When (cyclopentadienyl)tris(dimethylamido)hafnium adsorbed on a full inhibitor layer of (dimethylamino)trimethylsilane (bound by SiMe3(NMe2) + H* → SiC3H9* + C2H7N; 2.5 per nm²) on amorphous HfO2 with 6.7 OH per nm² (1.19 nm² cell) is calculated with r²SCAN+rVV10 (remark: one patch of a glass that a learned potential made), the shortest distance from the molecule's H to an inhibitor's H is 2.05 Å, the height of the precursor's Hf above the undisturbed layer's top heavy atom is 0.9 Å and the net Bader charge of the adsorbed molecule is 0.01 e.
When methoxo(methyl)bis(methylcyclopentadienyl)hafnium adsorbed on a full inhibitor layer of acetic acid (bound by AcOH → C2H3O2* + ½ H2; 7.4 per nm²), less one molecule per cell, on bare W(110) (1.48 nm² cell) is calculated with r²SCAN+rVV10, the shortest distance from the molecule's H to an inhibitor's H is 2.21 Å, the height of the precursor's Hf above the undisturbed layer's top heavy atom is 4.2 Å and the net Bader charge of the adsorbed molecule is 0.00 e.
When (cyclopentadienyl)tris(dimethylamido)hafnium adsorbed on a full inhibitor layer of butanethiol (bound by BuSH → C4H9S* + ½ H2; 5.7 per nm²), less one molecule per cell, on Ru (0001), bare (1.57 nm² cell) is calculated with r²SCAN+rVV10, the shortest distance from the molecule's H to an inhibitor's H is 2.18 Å, the height of the precursor's Hf above the undisturbed layer's top heavy atom is 2.5 Å and the net Bader charge of the adsorbed molecule is 0.02 e.
When tricarbonyl(trimethylenemethane)ruthenium adsorbed on a full inhibitor layer of benzotriazole (bound by benzotriazole + NH2* → C6H4N3* + NH3; 3.4 per nm²) on amorphous Si3N4 with surface densities of 4.3 NH2 and 4.3 NH per nm² (1.16 nm² cell) is calculated with r²SCAN+rVV10 (remark: one patch of a glass that a learned potential made; the slab has a lower form), the shortest distance from the molecule's H to an inhibitor's H is 2.17 Å, the height of the precursor's Ru above the undisturbed layer's top heavy atom is 1.3 Å and the net Bader charge of the adsorbed molecule is -0.03 e.
When bis(tert-butylimido)bis(dimethylamido)molybdenum adsorbed on a full inhibitor layer of aniline (bound by aniline → C6H6N* + ½ H2; 4.5 per nm²), less one molecule per cell, on bare TiN(100) surface (1.78 nm² cell) is calculated with r²SCAN+rVV10, the shortest distance from the molecule's H to an inhibitor's H is 2.08 Å, the height of the precursor's Mo above the undisturbed layer's top heavy atom is 3.5 Å and the net Bader charge of the adsorbed molecule is -0.02 e.